We ran harmonic transition-state theory on r2SCAN+rVV10//rev-vdW-DF2 on the reaction Mo(OH)F₄* + H* → MoF₄* + H₂O* on the Mo(110) surface (remark: the same calculation in rev-vdW-DF2 missed its lab check on barriers; a lower path, on which other bonds change too, may exist; a lower minimum than the products' lies just after the saddle) and found that its log10 of the reverse reaction rate per site in s⁻¹ at unit coverages and 300 °C is 4.6.
We ran harmonic transition-state theory on r2SCAN+rVV10//rev-vdW-DF2 on the decomposition of surface-bound SiH₂I₂ to surface-bound SiH₂I and iodine adatom on Cu(111) (remark: the same calculation in rev-vdW-DF2 missed its lab check on barriers; it probably has a faster way to split) and found that its log10 of the reverse reaction rate per site in s⁻¹ at unit coverages and 300 °C is 10.3 and its reactive sticking coefficient at 300 °C (log10) is 0.0.
When the Ir(111) surface reaction step Zn(C₂H₅)(s) + IrF₆(s) → Zn(C₂H₅)F(s) + IrF₅(s), with (s) denoting an adsorbed surface species is calculated with harmonic transition-state theory on RPBE//rev-vdW-DF2, the log10 of the reverse reaction rate per site in s⁻¹ at unit coverages and 300 °C is 1.1.
We ran harmonic transition-state theory on RPBE//rev-vdW-DF2 on the splitting of surface-bound SiClI₃ into surface-bound SiI₃ and one chlorine adatom on the silicon/titanium-terminated (131) face of C54 TiSi₂ (a-axis shortest, c-axis longest) (remark: it probably has a faster way to split; only an estimate, as no saddle converged; a reactant or product has no intact minimum) and found that its log10 of the reverse reaction rate per site in s⁻¹ at unit coverages and 300 °C is -3.5.
When Ti(C₂H₅)F₃(ads) → TiF₃(ads) + C₂H₅(ads) on γ-TiAl(110) with Al termination is calculated with harmonic transition-state theory on RPBE//rev-vdW-DF2 (remark: may include the slab's own magnetism), the log10 of the reverse reaction rate per site in s⁻¹ at unit coverages and 300 °C is 7.9.
We ran harmonic transition-state theory on optB88-vdW//rev-vdW-DF2 on the surface reaction H₂(ads) → 2 H(ads) on Ru(0001) with 1.3 preadsorbed EtCp ligands per nm² (slab cell with a surface area of 1.59 nm²) (remark: the same calculation in rev-vdW-DF2 missed its lab check on clean surfaces' barriers) and found that its log10 of the reverse reaction rate per site in s⁻¹ at unit coverages and 300 °C is 8.6 and its log10 of the reactive sticking probability at 300 °C, assuming no blocking by the layer is 0.0.
When the elementary step Nb(CH₃)₃Cl* + * → Nb(CH₃)₂Cl* + CH₃* on Si-terminated NbSi₂(10-12) is calculated with harmonic transition-state theory on optB88-vdW//rev-vdW-DF2 (remark: the same calculation in rev-vdW-DF2 missed its lab check on barriers; the surface itself rearranges; the path may rise further; the barrier may be too low, as DFT didn't follow the whole path; only an estimate, as no saddle converged), the log10 of the reverse reaction rate per site in s⁻¹ at unit coverages and 300 °C is -0.6.
When the surface reaction CCC_ads → C2_ads + C_ads at the Ni/Si-terminated (111) surface of NiSi is calculated with harmonic transition-state theory on RPBE//rev-vdW-DF2 (remark: the surface itself rearranges; a much lower path may exist), the log10 of the reverse reaction rate per site in s⁻¹ at unit coverages and 300 °C is -3.0.
When the reaction Ni(CH2CHCH2)(Cp)* → Ni(cyclo[CCHCHCHCH])(CH2CHCH2)* + H* on Ni(111) is calculated with harmonic transition-state theory on RPBE//rev-vdW-DF2, the log10 of the reverse reaction rate per site in s⁻¹ at unit coverages and 300 °C is 0.0 and the reactive sticking coefficient at 300 °C (log10) is -11.6.
We ran harmonic transition-state theory on RPBE//rev-vdW-DF2 on the reaction hfac* + HCOOH* → Hhfac* + HCOO* on Rh(111) (Hhfac: hexafluoroacetylacetone (enol), hfac: hexafluoroacetylacetonate) and found that its log10 of the reverse reaction rate per site in s⁻¹ at unit coverages and 300 °C is 9.0.
When the reaction (Cp)* → cyclo[CCHCHCHCH]* + H* on Si-terminated tetragonal MoSi2(112) is calculated with harmonic transition-state theory on optB88-vdW//rev-vdW-DF2 (remark: the same calculation in rev-vdW-DF2 missed its lab check on barriers), the log10 of the reverse reaction rate per site in s⁻¹ at unit coverages and 300 °C is 0.4.
When the decomposition of adsorbed SiCl₃N(C(CH₃)(NCH(CH₃)₂))(CH(CH₃)₂) to adsorbed N,N'-diisopropylacetamidinate and adsorbed SiCl₃ on the silicon-terminated (111) surface of NiSi₂ (iPr-amd: N,N'-diisopropylacetamidinate) is calculated with harmonic transition-state theory on RPBE//rev-vdW-DF2 (remark: the saddle is mainly another motion than the bond's breaking), the log10 of the reverse reaction rate per site in s⁻¹ at unit coverages and 300 °C is -9.5 and the reactive sticking coefficient at 300 °C (log10) is -29.2.
When the reaction Ti(C2H4)CpCl2* → TiCpCl2* + C2H4* on Al-terminated Al3Ti(110) is calculated with harmonic transition-state theory on r2SCAN+rVV10//rev-vdW-DF2 (remark: the same calculation in rev-vdW-DF2 missed its lab check on barriers; may include the slab's own magnetism), the log10 of the reverse reaction rate per site in s⁻¹ at unit coverages and 300 °C is 3.6.
When the reaction Ti(CH3CH(CH3)O)(NH3)* → Ti(NH3)* + CH3CH(CH3)O* on N/Ti-terminated TiN(100) is calculated with harmonic transition-state theory on RPBE//rev-vdW-DF2 (remark: a lower minimum than the products' lies just after the saddle), the log10 of the reverse reaction rate per site in s⁻¹ at unit coverages and 300 °C is 12.2.
We ran harmonic transition-state theory on r2SCAN+rVV10//rev-vdW-DF2 on AlH(CH₃)* → Al(CH₃)* + H* on Al/Rh-terminated RhAl(110) (remark: the same calculation in rev-vdW-DF2 missed its lab check on barriers) and found that its log10 of the reverse reaction rate per site in s⁻¹ at unit coverages and 300 °C is 12.4.
When the dissociation of SiIN(C(CH₃)(NCH₃))(CH₃)* into Me-amd* and SiI* on the Si-terminated IrSi(011) surface (axes b < a < c) (Me-amd: N,N'-dimethylacetamidinate) is calculated with harmonic transition-state theory on optB88-vdW//rev-vdW-DF2 (remark: the same calculation in rev-vdW-DF2 missed its lab check on barriers; an adsorbate has partly split), the log10 of the reverse reaction rate per site in s⁻¹ at unit coverages and 300 °C is 10.5.
When the TaH* + H* → Ta* + H₂* step on the Si-terminated (10-12) facet of TaSi₂ is calculated with harmonic transition-state theory on rev-vdW-DF2 (remark: this method missed its lab check on barriers), the log10 of the reverse reaction rate per site in s⁻¹ at unit coverages and 300 °C is 7.2.
We ran harmonic transition-state theory on rev-vdW-DF2 on the elementary step Mo(PF₃)₅* + * → Mo(PF₃)₄* + PF₃* on Si-terminated Mo₃Si(110) (remark: this method missed its lab check on barriers) and found that its log10 of the reverse reaction rate per site in s⁻¹ at unit coverages and 300 °C is -3.8.
When Al(CH₃)₃* → Al(CH₃)₂* + CH₃* on the Al/Sc-terminated Al₃Sc(111) surface with 16.4 preadsorbed Al atoms/nm² (slab cell with a surface area of 1.16 nm²) is calculated with harmonic transition-state theory on RPBE//rev-vdW-DF2 (remark: the surface itself rearranges; the layer rearranges into a lower form than its reference; an adsorbed state may be short-lived; only an estimate, as no saddle converged), the log10 of the reverse reaction rate per site in s⁻¹ at unit coverages and 300 °C is 10.2.
When AlI₂* → AlI* + I* on Al/Co-terminated CoAl(110) is calculated with harmonic transition-state theory on r2SCAN+rVV10//rev-vdW-DF2 (remark: the same calculation in rev-vdW-DF2 missed its lab check on barriers; the slab's lower magnetic state isn't used), the log10 of the reverse reaction rate per site in s⁻¹ at unit coverages and 300 °C is 9.4.
We ran harmonic transition-state theory on optB88-vdW//rev-vdW-DF2 on splitting of chemisorbed COH into adsorbed CO and a hydrogen adatom on Al-terminated Al₃Ta(110) (remark: the same calculation in rev-vdW-DF2 missed its lab check on barriers; a lower minimum than the products' lies just after the saddle) and found that its log10 of the reverse reaction rate per site in s⁻¹ at unit coverages and 300 °C is 1.0.
When the reaction Mo(CO)4* → Mo(CO)3* + CO* on Mo/N-terminated β-Mo2N(001) is calculated with harmonic transition-state theory on RPBE//rev-vdW-DF2 (remark: the saddle has no imaginary mode on a rigid slab), the log10 of the reverse reaction rate per site in s⁻¹ at unit coverages and 300 °C is 10.1.
We ran harmonic transition-state theory on RPBE//rev-vdW-DF2 on the elementary step SiI₂CH₃(ad) → CH₃(ad) + SiI₂(ad) on TiSi(210) terminated by Si atoms (axis order b < c < a) (remark: a bond is so stretched that an adsorbate may be little more than its pieces; further bonds break past the saddle) and found that its log10 of the reverse reaction rate per site in s⁻¹ at unit coverages and 300 °C is 3.0.
We ran harmonic transition-state theory on optB88-vdW//rev-vdW-DF2 on the reaction Al(CH3CH(CH2)CH3)(acac)* → Al(CH3CH(CH2)CH3)* + acac* on Al-terminated θ-CuAl2(001) (acac: acetylacetonate) (remark: the same calculation in rev-vdW-DF2 missed its lab check on barriers; the surface itself rearranges; DFT didn't follow the whole path) and found that its log10 of the reverse reaction rate per site in s⁻¹ at unit coverages and 300 °C is 9.5.
When ScI₃* → ScI₂* + I* on the Sc/Si-terminated ScSi(010) surface (lattice constants c < a < b) is calculated with harmonic transition-state theory on r2SCAN+rVV10//rev-vdW-DF2 (remark: the same calculation in rev-vdW-DF2 missed its lab check on barriers; the program warned about an electronic state), the log10 of the reverse reaction rate per site in s⁻¹ at unit coverages and 300 °C is 9.0.